DFT results

## WMoSe2Te2 (P3m1, trigonal), V_Mo^{0}, vs. pure elements, 24 atoms/cell
r2SCAN+rVV10 results
remark: doubtful: it includes the strain energy of another functional's geometry
formation energy: 3.99 eV

## WMoO6 (Pc), neutral W interstitial, 32-atom cell, from the pure elements
PBE results
remark: doubtful: it includes the strain energy of another functional's geometry
formation energy: -0.48 eV

## ZrTiH2 (Pmmm, orthorhombic), C_i^{0}, vs. pure elements, 32 atoms/cell
PBE results
remark: doubtful: it includes the strain energy of another functional's geometry
formation energy: -0.32 eV

## GeSi2N4 (P21/m, monoclinic), Si_Ge^{0}, vs. pure elements, 28 atoms/cell
PBE+D3(BJ) results
remark: doubtful: it includes the strain energy of another functional's geometry
formation energy: -2.36 eV

## rhombohedral Sb2Te3, V_Te^{0} (6-fold site), Sb-rich case, periodic cell with 35 atoms
optB88-vdW results
remark: doubtful: it includes the strain energy of another functional's geometry
formation energy: 1.35 eV

## Si3C (P3m1), neutral Si vacancy (site 8 of 9), 36-atom cell, C-rich
r2SCAN results
formation energy: 0.21 eV

## GeSiN2O (Cm), neutral O vacancy (next to 2 Ge), 30-atom cell, from the pure elements
MACE-MPA-0 (machine-learned potential) results
formation energy: 3.69 eV

## B3N2P (Cm, monoclinic), P_N^{0} (site 4 of 4), vs. pure elements, 36 atoms/cell
WC results
remark: doubtful: it includes the strain energy of another functional's geometry
formation energy: 3.81 eV

## AuSb2 (Pa-3), neutral Au vacancy, 24-atom cell, Au-rich
LAK results
remark: doubtful: it includes the strain energy of another functional's geometry
formation energy: 1.07 eV

## Sr2TiNbO6 (Fm-3m), neutral Sr vacancy, 30-atom cell, from the pure elements
PBEsol results
formation energy: 3.57 eV

## SD-Li2PNO2, N_i^{0}, vs. pure elements, 48 atoms/cell
r2SCAN results
formation energy: 4.41 eV

## anatase HfO2, V_O^{0}, O-rich case, periodic cell with 30 atoms
PBE results
formation energy: 6.66 eV

## Sn2SSe (Pmn21, orthorhombic), S_Se^{0}, vs. pure elements, 32 atoms/cell
SevenNet-0 (machine-learned potential) results
remark: doubtful: it includes the strain energy of another functional's geometry
formation energy: 0.02 eV

## Bi6TeSe5 (P3m1, trigonal), Se_Bi^{0} (site 1 of 6), vs. pure elements, 36 atoms/cell
PBE+D3(BJ) results
formation energy: -0.38 eV

## Bi2O2Se (I4/mmm), neutral O vacancy, 25-atom cell, from the pure elements
AM05 results
remark: doubtful: it includes the strain energy of another functional's geometry
formation energy: 3.24 eV

## GeSiO4 (P-421m), neutral Ge-on-Si antisite, 24-atom cell, from the pure elements
PBEsol+D3(BJ) results
remark: doubtful: it includes the strain energy of another functional's geometry
formation energy: 3.03 eV

## SnPbSe2 (P4/mmm, tetragonal), V_Se^{0} (next to 2 Pb and 4 Sn), vs. pure elements, 32 atoms/cell
MACE-MPA-0 (machine-learned potential) results
formation energy: 2.00 eV

## GaAs (Cmc21, orthorhombic), V_As^{0}, (10-10) biaxial strain ε = +1%, 32-atom cell, As-rich limit
PBEsol+D3 results
remark: doubtful: it includes the strain energy of another functional's geometry
formation energy: 3.19 eV

## SnPt2S6 (P-3m1), neutral S vacancy (site 3 of 3), 36-atom cell, from the pure elements
PBE+D3(BJ) results
formation energy: 2.17 eV

## Ge9Si (R3m, rhombohedral), V_Ge^{0} (site 1 of 9), Si-rich case, periodic cell with 30 atoms
PBEsol results
remark: doubtful
formation energy: 2.35 eV

## alpha-quartz GeO2 (P3221), neutral O interstitial, 27-atom cell, O-rich
PW91 results
remark: doubtful: it includes the strain energy of another functional's geometry
formation energy: 1.97 eV

## CdHgSSe (P3m1, trigonal), V_Cd^{0}, vs. pure elements, 36 atoms/cell
SevenNet-0 (machine-learned potential) results
formation energy: 2.42 eV

## YScTa2O8 (P2), neutral O vacancy (next to 2 Ta and 1 Y), 24-atom cell, from the pure elements
PBEsol results
formation energy: 6.03 eV

## β-Si3N4, V_N^{0} (site 1 of 2), N-rich case, periodic cell with 28 atoms
PBEsol results
formation energy: 5.84 eV

## GaAlNAs (P3m1, trigonal), Al_Ga^{0} (4-fold site), vs. pure elements, 32 atoms/cell
PBEsol results
formation energy: -1.45 eV

## CdHg2Se3 (P3m1, trigonal), Hg_Se^{0} (next to 4 Hg), vs. pure elements, 24 atoms/cell
SevenNet-l3i5 (machine-learned potential) results
formation energy: 1.10 eV

## FeB-type TiSi, V_Si^{0}, Si-rich case, periodic cell with 32 atoms
MACE-MPA-0 (machine-learned potential) results
formation energy: 2.28 eV

## Sc3AlN4 (C2/m, monoclinic), V_Sc^{0} (site 2 of 3), vs. pure elements, 48 atoms/cell
LDA results
remark: doubtful: it includes the strain energy of another functional's geometry
formation energy: 9.89 eV

## Pt2Ni6GeSi3 (Pm, monoclinic), V_Pt^{0} (next to 7 Ni, 1 Pt and 5 Si), vs. pure elements, 24 atoms/cell
r2SCAN results
remark: doubtful: it includes the strain energy of another functional's geometry
formation energy: 1.25 eV

## M'-YTaO4 (P2/c), neutral Y vacancy, 24-atom cell, from the pure elements
vdW-DF-C09 results
remark: doubtful: it includes the strain energy of another functional's geometry
formation energy: 15.09 eV

## ZrTi3O8 (C222), neutral Ti vacancy (site 2 of 2), 36-atom cell, from the pure elements
PBEsol results
formation energy: 15.61 eV

## Cu2InGaTe4 (I-4), neutral In vacancy, 32-atom cell, from the pure elements
LDA results
remark: doubtful: it includes the strain energy of another functional's geometry
formation energy: 1.91 eV